crystal  space group  system  method  remark  result
Co2Al5  P63/mmc  -  LAK  -  electronic DOS in a window of about ±0.4 eV centered on the Fermi energy 0.250 states/eV per atom
MgLa₂MoO₆  R3̄  neutral vacancy on the O sublattice, cell size N_atoms = 30  r2SCAN meta-GGA  doubtful: the average over energy may be far from the value at the Fermi level itself, and can even change the other way  electronic DOS in a window of about ±0.4 eV centered on the Fermi energy 0.163 states/eV per atom; spin polarization near E_F 92.86 %
Ti₅NbAl₆  Immm  neutral interstitial O atom, cell size N_atoms = 36  HSE06 hybrid DFT  -  electronic DOS in a window of about ±0.4 eV centered on the Fermi energy 0.504 states/eV per atom
NiAgAl₂  P4/mmm  Fe substituting for Ni, 1 out of 8  DFT (PBEsol)  -  electronic DOS in a window of about ±0.4 eV centered on the Fermi energy 0.319 states/eV per atom; spin polarization near E_F -0.51 %; max. atomic spin moment m_s 0.312 Bohr magnetons
Ca2Au3Zn4Al  P-4m2  -  SCAN+rVV10  -  electronic DOS in a window of about ±0.4 eV centered on the Fermi energy 0.388 states/eV per atom
Rh₃Co₁₃  P6̄m2  Cu substituting for Rh (site 1 of 2), 1 out of 9  r2SCAN+rVV10  -  electronic DOS in a window of about ±0.4 eV centered on the Fermi energy 0.816 states/eV per atom; spin polarization near E_F -64.81 %; total magnetization of the cell 80.49 Bohr magnetons; max. atomic spin moment m_s 2.061 Bohr magnetons
NbMo₂Al₁₂  Cm  -  DFT (PBEsol)  -  electronic DOS in a window of about ±0.4 eV centered on the Fermi energy 0.432 states/eV per atom; ΔE_mix vs. Cm MoAl₄ and Cm NbAl₄ 17.33 meV per atom
Sc4ZrAg3  P4/mmm  -  HSE06 hybrid DFT  -  electronic DOS in a window of about ±0.4 eV centered on the Fermi energy 0.758 states/eV per atom
Hf₃Zr₂TaN₆  P3m1  O substituting for N (site 5 of 6), 1 out of 24  vdW-DF3-opt2  -  electronic DOS in a window of about ±0.4 eV centered on the Fermi energy 0.295 states/eV per atom
NpSi₂  C2/c  Nb substituting for Np, 1 out of 8  r2SCAN meta-GGA  doubtful: the cell isn't fully relaxed  electronic DOS in a window of about ±0.4 eV centered on the Fermi energy 0.627 states/eV per atom; spin polarization near E_F -1.76 %; total magnetization of the cell 4.109 Bohr magnetons; max. atomic spin moment m_s 3.735 Bohr magnetons
YScSe₂  P4/mmm  neutral Y self-interstitial, cell size N_atoms = 32  HSE06 hybrid DFT  doubtful: a label or description may not fit the structure that was computed  electronic DOS in a window of about ±0.4 eV centered on the Fermi energy 0.419 states/eV per atom
Mo3Ir  Pm-3n  Cu substituting for Ir, 1 in 8  r2SCAN meta-GGA  -  electronic DOS in a window of about ±0.4 eV centered on the Fermi energy 0.982 states/eV per atom
USbTe  P4/nmm  neutral vacancy on the U sublattice, cell size N_atoms = 24  PBEsol+SOC  -  electronic DOS in a window of about ±0.4 eV centered on the Fermi energy 1.638 states/eV per atom; max. atomic spin moment m_s 1.755 Bohr magnetons; largest orbital moment magnitude on any atom 2.955 Bohr magnetons
Hf3Ta2S5Se5  P3m1  neutral Cu interstitial, 45-atom cell  r2SCAN+D3(BJ)  -  electronic DOS in a window of about ±0.4 eV centered on the Fermi energy 0.354 states/eV per atom
WMo₂VTe₈  Pmm2  neutral vacancy on the Te sublattice (site 3 of 4), cell size N_atoms = 24  HSE06 hybrid DFT  doubtful: the cell, or its vacuum, may be too small for this result  electronic DOS in a window of about ±0.4 eV centered on the Fermi energy 0.166 states/eV per atom; spin polarization near E_F 9.35 %; total magnetization of the cell 1.578 Bohr magnetons; max. atomic spin moment m_s 1.990 Bohr magnetons
IrCo₆Ni₅  Cmmm  neutral antisite Ni on the Co sublattice (next to 4 Co, 2 Ir and 6 Ni), cell size N_atoms = 36  HSE06 hybrid DFT  doubtful: the cells may be in different spin or electronic states, so their differences needn't come from the stated change  electronic DOS in a window of about ±0.4 eV centered on the Fermi energy 0.328 states/eV per atom; spin polarization near E_F -33.62 %; total magnetization of the cell 48.96 Bohr magnetons; max. atomic spin moment m_s 2.238 Bohr magnetons